First-principles data

Compound; Space group; Theory; Dominant Raman mode frequency [cm⁻¹]; Percentage contribution of the strongest mode to the total integrated Raman intensity; Scattering efficiency of the most intense Raman band [×10⁻⁹ per cm per sr]; Raman scattering efficiency integrated over the whole spectrum [×10⁻⁹ per cm per sr]; Average ion-clamped dielectric constant
monoclinic ScLu15O24; C2, #5; r²SCAN; 392; 20; 34; 170; 3.90
rhombohedral CsBrO3; R3m, #160; r²SCAN; 802; 46; 230; 510; 2.72